Simulation summary

Crystal; Symmetry; System; Method; Lowest ω_opt(Γ) (< 0 if imaginary) [cm-1]
orthorhombic SiS2; -; ε_[100] = +3%, uniaxial; optPBE-vdW; 70.73
monoclinic ordered Ba2PI0.5Br0.5; P2/m, no. 10; -; PET-OMat-S (machine-learned potential); 45.63